Task: estimate the transition-state theory on HSE06-D3(BJ)//r2SCAN+rVV10 result for the reaction N-H* + AlBr3 → N-AlBr2* + HBr (first ligand exchange) on β-Si₃N₄(0001) functionalized with 6.0 NH₂ and 6.0 NH per square nanometer (A_cell = 1.50 nm²) (remark: r2SCAN+rVV10 missed its lab check on barriers; a higher saddle may lie on the way; the products lie above the transition state; the saddle may be that of another motion).
Answer: common logarithm of the rate coefficient in s⁻¹ for reaction from the adsorbed state at T = 100 °C -4.6, common logarithm of the rate coefficient in s⁻¹ for reaction from the adsorbed state at T = 200 °C -0.8, common logarithm of the rate coefficient in s⁻¹ for reaction from the adsorbed state at T = 300 °C 1.8 and common logarithm of the rate coefficient in s⁻¹ for reaction from the adsorbed state at T = 400 °C 3.6

Task: estimate the transition-state theory on HSE06-D3(BJ)//r2SCAN+rVV10 result for the reaction O-H* + SiH4 → O-SiH3* + H2 (first ligand exchange) on hydroxylated monoclinic HfO2(-111), with 2.3 terminal OH and 2.3 bridging OH per nm² (1.31 nm² cell) (remark: r2SCAN+rVV10 missed its lab check on barriers; the saddle may be that of another motion; this method's largest rise lies between other states).
Answer: common logarithm of the rate coefficient in s⁻¹ for reaction from the adsorbed state at T = 300 °C 8.8 and common logarithm of the rate coefficient in s⁻¹ for reaction from the adsorbed state at T = 400 °C 9.5

Q: What does transition-state theory on rev-vdW-DF2//r2SCAN+rVV10 give for the etch step (*O)2SiCl2 + HCl(g) + H2O(g) → (*O)SiCl3 + *OH + H2O(g) (HCl breaking the Si-O back bond, with H2O as the proton's relay; once the site has reacted with 1 HCl) on (101) face of low cristobalite (SiO₂) bearing 4.9 Cl atoms per nm² (A_cell = 1.63 nm²) (remark: r2SCAN+rVV10 missed its lab check on barriers)?
A: The common logarithm of the rate coefficient in s⁻¹ for crossing the barrier from the adsorbed state at 25 °C is -15.3, the common logarithm of the rate coefficient in s⁻¹ for crossing the barrier from the adsorbed state at 250 °C is -4.7 and the common logarithm of the rate coefficient in s⁻¹ for crossing the barrier from the adsorbed state at 600 °C is 0.8.

Task: estimate the transition-state theory on rev-vdW-DF2//r2SCAN+rVV10 result for the reaction SiH3* → SiH2* + H* (decomposition of an adsorbed fragment; the group's H moves to a surface Ge atom that is three or more bonds from its site, and its Si atom bonds to a surface Ge atom that is two bonds from its site) at the two atoms of one dimer (Ge-SiH3 and Ge-H) on otherwise clean Ge(001)-2×1 under −3.0% in-plane strain (in-plane supercell area 2.41 nm²) (remark: r2SCAN+rVV10 missed its lab check on barriers; a lower path may exist; a state with two lone dangling bonds may have a lower, spin-polarized form).
Answer: log k (base 10, s⁻¹), 300 °C 0.4, log k (base 10, s⁻¹), 400 °C 2.2 and log k (base 10, s⁻¹), 500 °C 3.5

Task: estimate the transition-state theory on rev-vdW-DF2//r2SCAN+rVV10 result for the reaction InMe2* → InMe* + Me* (further dissociation; following InMe3 → InMe2* + Me*; the grafted In is bonded to two O of the surface) on clean wurtzite ZnO(101̄0) surface (in-plane supercell area 1.34 nm²) (remark: not checked against measurements).
Answer: log k (base 10, s⁻¹), 100 °C 5.7, log k (base 10, s⁻¹), 200 °C 7.4, log k (base 10, s⁻¹), 300 °C 8.5 and log k (base 10, s⁻¹), 400 °C 9.3

Task: estimate the transition-state theory on rev-vdW-DF2//r2SCAN+rVV10 result for the etch step (*GeH)(*Si)2Si(OH) + HF(g) + H2O(g) → (*GeH)(*Si)SiF(OH) + *SiH + H2O(g) (HF breaking the Si-Si back bond, with H2O as the proton's relay) on (OH + H)/Si₀.₅Ge₀.₅(100) (one Si–OH and one Ge–H per dimer, alternate sides of the row) (central Si, starting bonds to O/Si/Si/Ge = 1.66/2.35/2.36/2.47 Å, dissociation of the 2.35 Å bond, 1.22 nm² per cell) (remark: r2SCAN+rVV10 missed its lab check on barriers; one random arrangement of the alloy; other bonds change too).
Answer: common logarithm of the rate coefficient in s⁻¹ for crossing the barrier from the adsorbed state at 25 °C -10.0, common logarithm of the rate coefficient in s⁻¹ for crossing the barrier from the adsorbed state at 250 °C 0.0 and common logarithm of the rate coefficient in s⁻¹ for crossing the barrier from the adsorbed state at 600 °C 5.4

Task: estimate the transition-state theory on HSE06-D3(BJ)//r2SCAN+rVV10 result for the reaction Sn (adatom) + Si (top layer) → Sn (top layer) + Si (adatom) (an adatom's exchange into the top layer) on clean (2×1)-reconstructed Si₀.₅Ge₀.₅(001) under −2.0% epitaxial strain, matched to Si (in-plane supercell area 2.36 nm²) (remark: not checked against measurements; a structure isn't fully relaxed; one random arrangement of the alloy).
Answer: log k (base 10, s⁻¹), 400 °C -1.0, log k (base 10, s⁻¹), 600 °C 2.2, log k (base 10, s⁻¹), 800 °C 4.1 and log k (base 10, s⁻¹), 1000 °C 5.5

Task: estimate the transition-state theory on HSE06-D3(BJ)//r2SCAN+rVV10 with a ωB97M-V cluster correction result for the reaction CH3* + H* → CH4(g) (recombinative desorption) at the two atoms of the upper terrace's last dimer (Si-CH3 and Si-H) on otherwise hydrogen-terminated Si(001) 2x1 surface with rebonded SB-type steps (in-plane supercell area 4.73 nm²) (remark: r2SCAN+rVV10 missed its lab check on barriers; a bare dimer is flat rather than buckled in some state).
Answer: log k (base 10, s⁻¹), 400 °C -9.5, log k (base 10, s⁻¹), 600 °C -4.2, log k (base 10, s⁻¹), 800 °C -0.9 and log k (base 10, s⁻¹), 1000 °C 1.3

Task: estimate the transition-state theory on rev-vdW-DF2//r2SCAN+rVV10 result for the reaction H2O(g) + H* → OH* + H2(g) (exchange with a surface group; the molecule's H atom bonds to the surface group's H atom, and the rest of the molecule stays on the surface) at a surface Al atom on otherwise clean AlN(10-10) (1.23 nm² cell) (remark: not checked against measurements).
Answer: log10 of the rate coefficient in s⁻¹ for crossing the barrier out of the adsorbed state at 1100 °C 11.9, log10 of the rate coefficient in s⁻¹ for crossing the barrier out of the adsorbed state at 1350 °C 12.2 and log10 of the rate coefficient in s⁻¹ for crossing the barrier out of the adsorbed state at 1600 °C 12.4

Task: estimate the transition-state theory on rev-vdW-DF2//r2SCAN+rVV10 result for the reaction C5H5* → C5H4* + H* (ligand's decomposition on a metal; following CpH → C5H5* + H) on clean Pt(111) (in-plane supercell area 1.07 nm²) (remark: its electronic state is in doubt).
Answer: log k (base 10, s⁻¹), 100 °C -3.3, log k (base 10, s⁻¹), 200 °C 0.4, log k (base 10, s⁻¹), 300 °C 2.8 and log k (base 10, s⁻¹), 400 °C 4.6

Q: What does transition-state theory on r2SCAN+rVV10 give for the ligand transfer F* + SiCl2(CH3)2 → Cl* + SiFCl(CH3)2, which hands Cl to a top Li atom (originally bonded to 5 F) on (100) surface of LiF (1.18 nm² slab cell) (remark: this method missed its lab check on barriers; a lower path may exist; the products lie above the transition state)?
A: The log10 of the unimolecular rate constant in s⁻¹ at 150 °C, adsorbed state to transition state is 1.9, the log10 of the unimolecular rate constant in s⁻¹ at 250 °C, adsorbed state to transition state is 4.0 and the log10 of the unimolecular rate constant in s⁻¹ at 350 °C, adsorbed state to transition state is 5.3.

Task: estimate the transition-state theory on HSE06-D3(BJ)//r2SCAN+rVV10 result for the reaction O-H* + O-SiH(NMe2)2* → (O)2SiH(NMe2)* + HNMe2 (later ligand exchange; following O-H* + SiH(NMe2)3 → O-SiH(NMe2)2* + HNMe2; the grafted Si is bonded to one O of the surface) on OH-terminated α-Al₂O₃(0001) with a bridging-OH coverage of 15.3 per nm² (in-plane supercell area 1.37 nm²) (remark: r2SCAN+rVV10 missed its lab check on barriers; a higher saddle may lie on the way; a lower path may exist).
Answer: log k (base 10, s⁻¹), 100 °C 1.5, log k (base 10, s⁻¹), 200 °C 3.8, log k (base 10, s⁻¹), 300 °C 5.3 and log k (base 10, s⁻¹), 400 °C 6.3

Q: What does transition-state theory on HSE06-D3(BJ)//r2SCAN+rVV10 give for the reaction SiH2Cl* → SiH2* + Cl* (decomposition of an adsorbed fragment; the group's Cl moves to a surface Si atom that is three or more bonds from its site, and its Si atom bonds to a surface Si atom that is two bonds from its site) at the two atoms of one dimer (Si-SiH2Cl and Si-Cl) on otherwise clean Si(001)-2×1 with one P atom in the nearest like top site not bonded to the site (in-plane supercell area 2.36 nm²) (remark: r2SCAN+rVV10 missed its lab check on barriers; a state with two lone dangling bonds may have a lower, spin-polarized form; may be too high, as neighbouring dimers tilt alike at a saddle; the reference surface relaxed to a lower form)?
A: The log k (base 10, s⁻¹), 400 °C is 6.7, the log k (base 10, s⁻¹), 600 °C is 7.9, the log k (base 10, s⁻¹), 800 °C is 8.6 and the log k (base 10, s⁻¹), 1000 °C is 9.1.

Q: What does transition-state theory on HSE06-D3(BJ)//r2SCAN+rVV10 give for the reaction O-ZnMe* + H2O → O-Zn(OH)* + CH4 (co-reactant's ligand exchange; following O-H* + ZnMe2 → O-ZnMe* + CH4; the grafted Zn is bonded to one O and one OH of the surface) on OH-covered bixbyite In₂O₃(111), bridging OH site density 3.4 per nm² (in-plane supercell area 1.78 nm²) (remark: r2SCAN+rVV10 missed its lab check on barriers)?
A: The log10 of the rate coefficient in s⁻¹ for crossing the barrier out of the adsorbed state at 400 °C is 2.6.

Task: estimate the transition-state theory on r2SCAN+rVV10 result for the reaction O-H* + AlMe2(OiPr) → O-AlMe(OiPr)* + CH4 (first ligand exchange) on anatase TiO₂(001) with a terminal hydroxyl coverage of 4.7 OH/nm² (in-plane supercell area 1.28 nm²) (remark: this method missed its lab check on barriers; a barrierless path may exist).
Answer: log10 of the rate coefficient in s⁻¹ for crossing the barrier out of the adsorbed state at 100 °C 4.0, log10 of the rate coefficient in s⁻¹ for crossing the barrier out of the adsorbed state at 200 °C 5.8, log10 of the rate coefficient in s⁻¹ for crossing the barrier out of the adsorbed state at 300 °C 7.0 and log10 of the rate coefficient in s⁻¹ for crossing the barrier out of the adsorbed state at 400 °C 7.8

Q: What does transition-state theory on RPBE//r2SCAN+rVV10 give for the reaction H* + H* → H2(g) (recombinative desorption) at neighbouring atoms of two dimers in one row (Ge-H and Ge-H) on otherwise clean Ge(001)-(2×1) with the first atom dimerised to one Ga atom (in-plane supercell area 2.56 nm²) (remark: r2SCAN+rVV10 missed its lab check on barriers)?
A: The log k (base 10, s⁻¹), 300 °C is 2.1, the log k (base 10, s⁻¹), 400 °C is 3.8 and the log k (base 10, s⁻¹), 500 °C is 5.0.

Task: estimate the transition-state theory on r2SCAN+rVV10 result for the reaction O-H* + O-TaCl4* → (O)2TaCl3* + HCl (later ligand exchange; following O-H* + TaCl5 → O-TaCl4* + HCl; the grafted Ta is bonded to one O of the surface; one surface proton has also moved) on a-Ta₂O₅ surface, OH coverage 4.7 nm⁻² (in-plane supercell area 1.27 nm²) (remark: this method missed its lab check on barriers; may be largely strain; one patch of a glass that a learned potential made).
Answer: log k (base 10, s⁻¹), 100 °C 4.9, log k (base 10, s⁻¹), 200 °C 6.4, log k (base 10, s⁻¹), 300 °C 7.4 and log k (base 10, s⁻¹), 400 °C 8.2

Q: What does transition-state theory on rev-vdW-DF2//r2SCAN+rVV10 give for the etch step *RuCl2 + *Cl → RuCl3(g) (the Ru is an adatom, and takes Cl from the terrace) on Ru(101̄0) at a terrace loading of 1.1 Cl/nm² (0.92 nm² slab cell) (remark: not checked against measurements; its electronic state is in doubt; r2SCAN+rVV10's magnetism here may be an artefact; the products lie above the transition state)?
A: The base-10 logarithm of the rate constant over the barrier, in s⁻¹, at 25 °C is 4.8, the base-10 logarithm of the rate constant over the barrier, in s⁻¹, at 250 °C is 8.2 and the base-10 logarithm of the rate constant over the barrier, in s⁻¹, at 600 °C is 10.0.

Q: What does transition-state theory on RPBE//r2SCAN+rVV10 give for the etch step *NbO + *F → NbOF(g) (the Nb is an adatom, and takes F from the terrace) on Nb(110) at a terrace loading of 0.8 F/nm² (1.23 nm² slab cell) (remark: not checked against measurements; a higher saddle may lie on the way; its electronic state is in doubt; the products lie above the transition state)?
A: The base-10 logarithm of the rate constant over the barrier, in s⁻¹, at 25 °C is 7.7, the base-10 logarithm of the rate constant over the barrier, in s⁻¹, at 250 °C is 9.9 and the base-10 logarithm of the rate constant over the barrier, in s⁻¹, at 600 °C is 11.1.

Q: What does transition-state theory on r2SCAN+rVV10 give for the reaction O-H* + InMe3 → O-InMe2* + CH4 (first ligand exchange) on GaN(0001), with OH on three in four of the top Ga atoms and H2O on the rest (1.05 nm² cell) (remark: this method missed its lab check on barriers; other bonds change too; the polar slab has an unscreened field)?
A: The log10 of the rate coefficient in s⁻¹ for crossing the barrier out of the adsorbed state at 100 °C is 10.3, the log10 of the rate coefficient in s⁻¹ for crossing the barrier out of the adsorbed state at 200 °C is 10.8, the log10 of the rate coefficient in s⁻¹ for crossing the barrier out of the adsorbed state at 300 °C is 11.2 and the log10 of the rate coefficient in s⁻¹ for crossing the barrier out of the adsorbed state at 400 °C is 11.4.

Task: estimate the transition-state theory on HSE06-D3(BJ)//r2SCAN+rVV10 result for the reaction Cl* + H* → HCl(g) (recombinative desorption) at two bonded surface atoms (C-Cl and C-H) on otherwise H-covered diamond(110) (1.07 nm² cell) (remark: r2SCAN+rVV10 missed its lab check on barriers; a higher saddle may lie on the way; the products lie above the transition state; the saddle may be that of another motion).
Answer: log k (base 10, s⁻¹), 700 °C 4.6, log k (base 10, s⁻¹), 900 °C 6.7 and log k (base 10, s⁻¹), 1100 °C 8.2

Task: estimate the transition-state theory on r2SCAN+rVV10 result for the reaction AsH2C(CH3)3(g) → AsHC(CH3)3* + H* (dissociative adsorption; AsHC(CH3)3 goes to the In atom and H to the As atom) at a threefold atom at the trench's edge and the dimer atom that it bears (bare In and bare As) on clean β2(2×4)-reconstructed InAs(001) (in-plane supercell area 2.96 nm²) (remark: this method missed its lab check on barriers).
Answer: log10 of the rate coefficient in s⁻¹ for crossing the barrier out of the adsorbed state at 400 °C 5.3, log10 of the rate coefficient in s⁻¹ for crossing the barrier out of the adsorbed state at 550 °C 6.7 and log10 of the rate coefficient in s⁻¹ for crossing the barrier out of the adsorbed state at 700 °C 7.6

Task: estimate the transition-state theory on r2SCAN+rVV10 result for the ligand transfer O* + BF3 → O-BF2* + F*, which hands F to a top Ga atom (originally bonded to 3 O) on bare beta-Ga₂O₃(010) (1.37 nm² slab cell) (remark: not checked against measurements; the surface is metastable, as it has a lower form).
Answer: log10 of the unimolecular rate constant in s⁻¹ at 150 °C, adsorbed state to transition state 10.8, log10 of the unimolecular rate constant in s⁻¹ at 250 °C, adsorbed state to transition state 11.3 and log10 of the unimolecular rate constant in s⁻¹ at 350 °C, adsorbed state to transition state 11.6

Task: estimate the transition-state theory on RPBE//r2SCAN+rVV10 result for the reaction Sn (adatom) + Si (top layer) → Sn (top layer) + Si (adatom) (an adatom's exchange into the top layer) on clean (2×1)-reconstructed Si₀.₇₅Ge₀.₂₅(001) under −1.0% epitaxial strain, matched to Si (in-plane supercell area 2.36 nm²) (remark: not checked against measurements; a spin crossing wasn't calculated; its electronic state is in doubt; one random arrangement of the alloy; this method's largest rise lies between other states).
Answer: log k (base 10, s⁻¹), 400 °C 2.8, log k (base 10, s⁻¹), 600 °C 5.1, log k (base 10, s⁻¹), 800 °C 6.5 and log k (base 10, s⁻¹), 1000 °C 7.5